{"formula": "TS of the protolysis W(NH2)3Cl2(g) + NH3(g) → W(NH2)4Cl(g) + HCl(g)", "case": "doublet path", "xc": "ωB97X-D3(BJ)", "r(W–Cl) for the bond being broken [Å]": 3.76, "Mayer bond order of the breaking W–Cl bond": 0.10, "r(H–N) for the bond being broken [Å]": 1.39, "Mayer bond order of the breaking H–N bond": 0.33, "incipient W–N bond distance [Å]": 2.06, "Mayer bond order of the developing tungsten–nitrogen bond": 0.85}